DFT results

When polar orthorhombic (Pca21) ZrO2 with Ge on 6.25% of the cation sites (stress-free, one quasi-random Zr30Ge2O64 cell) is calculated with r2SCAN+rVV10, the effective coordination number (ECN) of Ge is 5.4, the average length of bonds to Ge is 1.911 angstrom, the effective coordination number (ECN) of Zr is 6.5, the average length of bonds to Zr is 2.135 angstrom, the effective coordination number (ECN) of O is 3.2 and the average length of bonds to O is 2.115 angstrom.
We ran PBE0-D3(BJ)/SMD//B3LYP-D4 with 12 explicit outer waters on the aqueous half-reaction [Cu(C6H4O2)(H2O)2] + e⁻ ⇌ [Cu(C6H5O2)(OH)]⁻ + H2O (ligand, in any protonation state: catecholate) (remark: the method's mean absolute error on like measurements is 0.19 V; a ligand is largely a radical, so the oxidation state is only formal) and found that its standard reduction potential vs. SHE is -0.14 V.
When an F atom (bonded to Mo; 3.0 Å above the adsorbate-free surface's top heavy atom) of intact adsorbed MoF6 on clean (010)-oriented NiSi surface (Pnma convention, b shorter than a and c) (coverage 0.89 × 10¹⁴ cm⁻²) is calculated with r2SCAN+rVV10 (remark: the thin slab distorts; the surface is metastable, as it has a lower form; partly dissociated, with a bond stretched by over 18%; at best metastable, as a reacted form is lower), the F-Mo bond distance is 1.86 angstrom.
We ran transition-state theory on ωB97M-V//PBE0-D3(BJ) on the gas-phase reaction Sb(NEtMe)3 → SbH(NEtMe)2 + MeN=CHMe (remark: not checked against measurements) and found that its log10(k∞/s⁻¹) at 200 °C is -14.1, its log10(k∞/s⁻¹) at 300 °C is -9.3 and its log10(k∞/s⁻¹) at 400 °C is -5.9.